Computed values

Task: estimate the mBEEF result for TaTiGe2Si2 (Amm2, no. 38).
Answer: heat of formation -0.23 eV per atom

Q: What does OFR2 give for the Pd-Au-Sn compound PdAuSn4 (P4/mmm, no. 123)?
A: The heat of formation is -0.22 eV per atom.

Q: What does r2SCAN give for Rh3Pd2PtO6 (C2/m)?
A: The heat of formation is -0.73 eV per atom.

Q: What does r2SCAN+SOC give for BaAgPSe3 (P21/m) (remark: doubtful: it includes the strain energy of another functional's geometry)?
A: The heat of formation is -0.75 eV per atom.

Task: estimate the r2SCAN+D4 result for Cu2C4N2H4IBr (P1, no. 1) (remark: doubtful: it includes the strain energy of another functional's geometry).
Answer: heat of formation -0.15 eV per atom

Task: estimate the PBEsol result for the strontium bismuth bromide Sr2BiBr2 (I4/mmm, no. 139).
Answer: heat of formation -1.45 eV per atom

Q: What does PBEsol give for the rubidium rhodium oxide RbRhO2 (R-3m, no. 166)?
A: The heat of formation is -1.05 eV per atom.

Q: What does r2SCAN-L give for the zirconium titanium niobium nitride Zr4TiNbN6 (P3m1, no. 156) (remark: doubtful: it includes the strain energy of another functional's geometry)?
A: The heat of formation is -1.73 eV per atom.

Q: What does PET-OMat-S (machine-learned potential) give for PbGe2Si5 (P3m1, no. 156)?
A: The heat of formation is 0.16 eV per atom.

Q: What does MACE-MPA-0 (machine-learned potential) give for Cd3In3P3Se2S (Cm)?
A: The heat of formation is -0.42 eV per atom.

Task: estimate the r2SCAN result for Ti3Cu2NiGaAl2 (Amm2).
Answer: heat of formation -0.43 eV per atom

Q: What does r2SCAN+D3(BJ)-ATM+SOC give for AgAlSSe (I212121, no. 24) (remark: doubtful: it includes the strain energy of another functional's geometry)?
A: The heat of formation is -0.84 eV per atom.

Task: estimate the HSE06 result for the magnesium mercury tin phosphide MgHgSn2P4 (I-4, no. 82).
Answer: heat of formation -0.20 eV per atom

Task: estimate the PBEsol result for the Cu-Al compound Cu2Al3 (P-3m1, no. 164).
Answer: heat of formation -0.17 eV per atom

Q: What does HSE06 give for the mercury zinc selenide Hg3ZnSe4 (I-42m, no. 121)?
A: The heat of formation is -0.44 eV per atom.

Task: estimate the HSE06 result for copper silver sulfide (Cmcm, no. 63).
Answer: heat of formation -0.24 eV per atom